DFT results

PBEsol gives PtMnTe₂ (No. 51) (+2% [100] uniaxial strain) a maximum first-shell bond length around manganese of 2.813 Å and a mean transverse normal strain of -0.488 %.
PBE gives Al₆Cu₃Mn₂Re (No. 12) (+3% [001] uniaxial strain) a maximum first-shell bond length around manganese of 3.391 Å and a mean transverse normal strain of -0.894 %.
PBE gives Pd₂CoMn (No. 47) (-0.5% [001] uniaxial strain) a maximum first-shell bond length around manganese of 2.767 Å and a mean transverse normal strain of 0.132 %.
PBEsol gives Ni₇Fe₃Mn₂ (No. 69) (biaxial ε∥ = +1%, (001) plane) a maximum first-shell bond length around manganese of 2.538 Å and a strain perpendicular to the (001) plane of -0.619 %.
PBE gives AlMnO₃ (No. 2) (biaxial ε∥ = -1.2%, (001) plane) a maximum first-shell bond length around manganese of 2.168 Å and a strain perpendicular to the (001) plane of 0.857 %.
PBEsol predicts that Ba2MnVO6 (Pmm2) (-3% biaxial strain in the (001) plane) has a maximum first-shell bond length around manganese of 2.062 Å and a strain perpendicular to the (001) plane of 2.764 %.
PBE predicts that FeMn₂O₃ (No. 10) (biaxial ε∥ = -2.25%, (001) plane) has a maximum first-shell bond length around manganese of 2.197 Å and a strain perpendicular to the (001) plane of 2.129 %.
PBEsol predicts that Cd2MnSeTe2 (Imm2) (-2% biaxial strain in the (001) plane) has a maximum first-shell bond length around manganese of 2.689 Å and a strain perpendicular to the (001) plane of 2.951 %.
LDA predicts that MnVO4 (Cmcm) (+1.5% uniaxial strain along [100]) has a maximum first-shell bond length around manganese of 1.910 Å and a mean transverse normal strain of -0.654 %.
PBE gives PdPtCoMn (No. 25) (-0.5% [100] uniaxial strain) a maximum first-shell bond length around manganese of 2.785 Å and a mean transverse normal strain of 0.133 %.
PBE predicts that Ni₂PtMn (No. 47) (-1% [001] uniaxial strain) has a maximum first-shell bond length around manganese of 2.697 Å and a mean transverse normal strain of 0.319 %.
PBEsol gives V3Mn3Sn2 (Amm2) (-0.8% biaxial strain in the (001) plane) a maximum first-shell bond length around manganese of 2.773 Å and a strain perpendicular to the (001) plane of 0.823 %.
r2SCAN gives beta-V₂Mn₂O₇ (No. 12) (-1.5% [100] uniaxial strain) a maximum first-shell bond length around manganese of 2.171 Å and a mean transverse normal strain of 0.499 %.